Compound, Symmetry, System, Theory, Calculated electronic band gap [eV]
TiNb₅C₃, P31m, -, PBEsol, 0.00
SnSiGe₂, Pmm2, pressurized to 1.5 GPa, MS0, 0.00
WVS₃Te, P3m1, -, HSE03, 0.00
AlB₄N₅, Imm2, +2% biaxial strain parallel to (001), HSEsol, 4.40
Sb₃Al₂N₅, I4̄m2, lattice fixed to that of In₃Al₂N₅, HSE06, 0.00
Pt₂Ge, I4/mmm, lattice fixed to that of Pt₂Si, rev-vdW-DF2, 0.00
Li₂Ba₂ZrSe₅, C2/m, -, DD-r2SCANH, 1.87
Rh3Ag2Sb, P-3m1, +1.2% biaxial strain in the (0001) plane, HSE06, 0.00
Mg₂Zn₃SSe₄, R3m, -0.8% biaxial strain parallel to (101̄0), PBE0, 3.31
Mg₂SO, Cmmm, -, SCAN+rVV10, 2.77
Ga₃GeCN₃, Pm, -, AM05, 2.11
Cd₃N₂ (cadmium nitride), P3̄m1, -, r2SCAN, 0.00
Ti4FeNi, P4/mmm, -, AM05, 0.00
TaNb₂Ga, P4/mmm, -, WC, 0.00
Au3Cd, Pm-3m, -, N12-SX, 0.00
SrPd7, Fm-3m, on the lattice of CaPd7, HSE12, 0.00
CsK₄CuO₂S, P4/mmm, lattice fixed to that of RbK₄CuO₂S, r2SCAN, 1.54
NaAg₂ScCl₆, R3̄, uniaxial [11̄00] strain of -1%, DD-r2SCANH, 5.99
Cd₃ZnTe₄, Amm2, uniaxial [100] strain of +1.5%, r2SCAN+rVV10+SOC, 0.93
In₃AlBi₄, P4̄m2, lattice fixed to that of In₃AlSb₄, HSE06, 0.00
CdHgZn₂Se₄, P3m1, pressurized to 6 GPa, DD-r2SCANH, 1.54
Cs2AgBr, P4/mmm, -, RS-DDH, 1.45
Ti₃AlC₂N₂, P3m1, -, PBEsol, 0.00
MgPtPdSn, F4̄3m, lattice fixed to that of MgPtPdAl, HSE06, 0.00
GaAl₂NP₂, P3m1, +0.5% biaxial strain parallel to (0001), TASK, 1.46
AlAsO4, F-43m, -, HISS, 7.32
Ca₂NiPtGa, Imm2, -, PBEsol+DMFT, 0.00
LaHTeSe, Pm, -, N12-SX, 2.61
Mg₂AgHg₃, R3̄m, -, PBEsol, 0.00
CsAuMgTe2, Cmme, +1.5% biaxial strain in the (010) plane, RS-DDH, 3.24
Pb₄SSeTe₂, R3̄m, -, B3LYP+SOC, 0.74
BeZnTe₂, R3m, "ε_biax = +4.5% in the (0001) plane, all other strains zero", DD-PBE0, 2.30